DFT results

We ran LAK on r2SCAN geometries on an O atom (of a hydroxyl; neighbours Zn at 2.00 Å (which has 4 O), Zn at 2.11 Å (4 O), Zn at 2.14 Å (4 O); H at 0.972 Å; 0.97 Å from the defect) at interstitial H (charge +1; as a hydroxyl; nearest metals Zn at 2.4 Å, Zn at 2.5 Å, Zn at 2.5 Å, Zn at 2.6 Å and Zn at 2.6 Å) in amorphous Ga-Zn-O with Ga:Zn = 1:5 (remark: such values missed their lab check; a learned potential made the glass) and found that its ¹⁷O C_Q is -6.90 MHz and its η_Q is 0.10.

We ran ωB97M-V//ωB97X-D3(BJ) on gaseous SnCl3(StBu) (name: (tert-butanethiolato)trichlorotin) and found that its proportion of S 3p character in the vertically ionised molecular orbital is 86 %, its proportion of C 2p character in the vertically ionised molecular orbital is 4 % and its rms radius of the hole orbital for vertical ionization is 1.6 angstrom.

When the reaction H(g) → H(surface) on initially clean amorphous InGaZnO4 with 3.4 adsorbed H atoms per nm² (periodic surface cell, 1.16 nm² in area) is calculated with r2SCAN+rVV10 (remark: not checked against measurements; a rebuilt layer, which a real surface needn't reach; one patch of a glass that a learned potential made), the avg. reaction energy, zero to current coverage is -3.17 eV.

We ran r2SCAN+rVV10 on AsH3 adsorbed on bare RuAl(110) (coverage 1.00 per nm², intact) (remark: at best metastable, as a reacted form is lower in r2SCAN+rVV10) and found that its length of the shortest adsorbate-to-surface As-Ru bond is 2.42 angstrom and its largest Δr(As–H) upon adsorption is -0.005 angstrom.

When polar orthorhombic (Pca21) Hf0.5Zr0.5O2 with Mg on 6.25% of the cation sites and compensating vacancies on 3.12% of the O sites ((001) film at -2% biaxial strain, one quasi-random Hf15Zr15Mg2O62 cell) is calculated with LDA (remark: not checked against measurements), the mean static relative permittivity at constant strain is 25.2, the ε_zz^S (static, z along the film normal) is 33.2, the average high-frequency dielectric constant ε_∞ is 5.19, the κ along the long axis a (static, fixed strain) is 19.3, the static relative permittivity ε_r along the b axis at constant strain is 23.2 and the ε_cc(0) at fixed strain, c being the polar axis is 33.2.

When an adsorbed Br atom on the Si-terminated TiSi(210) surface (b < c < a) is calculated with optB88-vdW//rev-vdW-DF2 (remark: the same calculation in rev-vdW-DF2 missed its lab check), the adsorption energy E_ads (negative = bound) is -3.27 eV and the formation energy relative to HBr(g) and H2(g) is -1.65 eV.

When Sn at the Σ17 (530)[001] symmetric tilt grain boundary in bcc Mo (one solute atom per 0.87 nm²) is calculated with r²SCAN (remark: this method missed its lab check), the min E_seg vs. substitutional solute in bulk Mo (E_seg < 0: segregation favored) is -0.76 eV.

We ran r2SCAN molecular dynamics on the recoil ejection of F from the surface of hydrogen-terminated silicon (100)-(2×1) with singly capped dimer atoms and 3.4 × 10¹⁴ cm⁻² of fluorine in place of hydrogen (outermost F coordinated to 1 Si of the surface, one run after a 6.824 eV kick straight out along the normal, lateral cell area 1.18 nm², 0 K) and found that its height of the F atom above its initial position at 6.76 fs is 0.53 angstrom, its height of the F atom above its initial position at 14.86 fs is 1.06 angstrom, its height of the F atom above its initial position at 23.86 fs is 1.53 angstrom, its height of the F atom above its initial position at 35.86 fs is 2.03 angstrom, its height of the F atom above its initial position at 50.86 fs is 2.53 angstrom and its height of the F atom above its initial position at 67.36 fs is 3.01 angstrom.

We ran r2SCAN+rVV10 on B2H6 adsorbed on monolayer MoS2 (freestanding) (intact molecule, surface coverage 0.72 nm^-2) and found that its shortest non-bonded adsorbate H to surface S distance is 2.95 angstrom and its largest Δr(B–H) upon adsorption is 0.003 angstrom.

When the reaction CH2NC(CH3)NC* + O* → CHNC(CH3)NC* + OH* on Ru(0001) is calculated with optB88-vdW//rev-vdW-DF2 (remark: the same calculation in rev-vdW-DF2 missed its lab check), the activation energy relative to the separately adsorbed reactants is 1.34 eV.

We ran optB88-vdW//rev-vdW-DF2 on the step in which adsorbed NH3 and adsorbed O react to give adsorbed NH2 and adsorbed OH on Al/Ni-terminated NiAl(110) (remark: the same calculation in rev-vdW-DF2 missed its lab check) and found that its activation energy relative to the separately adsorbed reactants is 0.87 eV.

When an isolated pair of neutral Sn and Hg atoms (lowest electronic state found, head-on collision, by centre-of-mass energy) is calculated with scalar-relativistic MP2 (remark: not checked against measurements), the classical turning point at 1 eV is 2.200 angstrom, the classical turning point at 3 eV is 2.039 angstrom, the classical turning point at 10 eV is 1.803 angstrom, the classical turning point at 30 eV is 1.559 angstrom, the classical turning point at 100 eV is 1.284 angstrom and the classical turning point at 300 eV is 1.028 angstrom.

When the reaction Cu(hfac)2* → Cu(hfac)* + hfac* on Al-terminated θ-CuAl2(001) precovered with 3.8 C2H5 per nm² (1.83 nm² cell, hfac: hexafluoroacetylacetonate) is calculated with harmonic transition-state theory on RPBE//rev-vdW-DF2 (remark: the surface itself rearranges; may be too fast, as any rise to the separated fragments isn't counted; further bonds break past the saddle), the log10(s_r) at 300 °C, with s_r the reactive sticking coefficient without blocking by the layer is -19.4.

When gaseous Ru(PH3) (name: (phosphine)ruthenium) is calculated with ωB97M-V//ωB97X-D3(BJ) (remark: not checked against measurements; a ground state's spin is unsure; spin-contaminated), the vertical detachment energy of the anion is 0.41 eV.

We ran r2SCAN+rVV10 on polar orthorhombic (Pca21) ZrO2 with Ca on 3.12% of the cation sites and compensating vacancies on 1.56% of the O sites ((111) film at +2% biaxial strain, one quasi-random Zr31CaO63 cell) and found that its density (ρ) is 5.779 g cm⁻³ and its effective frequency of the polar lattice vibrations is 278 cm-1.

When monoclinic (P21/c) HfO2 with Zr on 25% of the cation sites, with the dopants filling adjacent cation planes in turn, normal to the polar phase's b axis (stress-free, Hf24Zr8O64 cell) is calculated with LDA, the mean static relative permittivity at constant strain is 18.0, the lowest principal static κ at fixed strain is 14.6, the intermediate principal clamped static permittivity ε^S is 18.6 and the largest principal static dielectric constant at fixed strain is 20.6.

When CO2(ads) on Al3Sc(111) with Al/Sc termination is calculated with r2SCAN+rVV10//rev-vdW-DF2 (remark: the same calculation in rev-vdW-DF2 missed its lab check on binding energies), the Gibbs adsorption energy within the harmonic approximation at 200 °C and 10 Pa is -0.11 eV, the Gibbs adsorption energy within the harmonic approximation at 300 °C and 10 Pa is 0.15 eV and the Gibbs adsorption energy within the harmonic approximation at 400 °C and 10 Pa is 0.40 eV.

We ran ωB97M-V//ωB97X-D3(BJ) on the SiF2⁺ + NCO⁻ channel in the electron-impact ion-pair dissociation of gas-phase SiF2(NCO) (remark: not checked against measurements) and found that its thermodynamic energy threshold E_thr at 0 K is 10.07 eV.

When AsCl3 adsorbed on bare Cu(111) (coverage 1.14 per nm², reacted: split into As (on Cu) and 3 × Cl (on Cu), 3 As-Cl bonds opened) is calculated with rev-vdW-DF2 (remark: the same calculation in r2SCAN+rVV10 missed its lab check; other products may be lower), the adsorption energy with surface reaction, referenced to the gas-phase molecule (exothermic negative) is -3.49 eV.

We ran HSE06 on r2SCAN geometries on zinc-blende SiC (3C, F-43m) with 6.25% As substitution on the C sublattice (3.0×10²¹ dopants/cm³) (non-SOC calculation, ordered array of neutral impurities, host at its undoped r2SCAN lattice constants) (remark: this method missed its lab check) and found that its calculated doping-induced band gap change between the host-like band edges is -0.433 eV.

When sodium at the silicon position (Na_Si) in 3C-SiC [F-43m, No. 216] is calculated with r2SCAN with HSE06 band edges, the E_ZPL (hole capture, initial charge -1) is 1.81 eV, the relaxation energy E_rel (hole capture, initial charge -1) is 0.32 eV, the ⟨ħω⟩ (h⁺ capture, initial q = -1) is 74 meV, the Huang–Rhys factor S (lower bound, hole capture, q = -1) is 4.3, the classical energy barrier for hole capture by multiphonon emission at charge -1 is 1.72 eV and the free-to-bound emission linewidth at 300 K (hole capture in charge state -1) is 0.38 eV.

We ran HSE06 (partly with r2SCAN force constants) + T-matrix and Boltzmann transport on hydrogen at the nitrogen position (H_N) in α-GaN (uncharged, H shifted off its lattice site, akin to an interstitial next to a vacancy, 1E20 defects per cm³, temperature 300 K, relaxation-time approx.) (remark: the same calculation in r2SCAN missed its lab check; from a small supercell, whose images affect the defect strongly) and found that its frequency below which phonons contribute 50% of κ_L is 2.1 THz and its MFP at the 50% point of the phonon thermal conductivity accumulation function is 250 nm.

When the initial uptake of bis(cyclopentadienyl)ruthenium after the inhibitor bis(dimethylamino)dimethylsilane (100 Pa; a full layer wherever it stays) on Ru(0001) (bare) versus SiOCH, represented by methylated amorphous SiO2 with 2.8 Si–CH3 and 1.4 OH per nm² (under 10 Pa of precursor) is calculated with transition-state theory on rev-vdW-DF2//r2SCAN+rVV10 (no better than guessing on published processes) (remark: this method missed its lab check on sticking probabilities; first steps on ideal surfaces, not a film's selectivity; one patch of a glass that a learned potential made; the slab may have a lower form; this approach missed its lab check on selectivity; uptake on Ru(0001) may be too high), the decadic logarithm of the uptake rate ratio r(Ru(0001))/r(SiOCH) at 150 °C is 17.5, the decadic logarithm of the uptake rate ratio r(Ru(0001))/r(SiOCH) at 250 °C is 13.2 and the decadic logarithm of the uptake rate ratio r(Ru(0001))/r(SiOCH) at 350 °C is 10.3.

When the reaction Me-amd* + O* → CH3NC(CH3)NCH2* + OH* on Ir(111) (Me-amd: N,N'-dimethylacetamidinate) is calculated with rev-vdW-DF2 (remark: this method missed its lab check), the activation energy relative to the separately adsorbed reactants is 1.26 eV.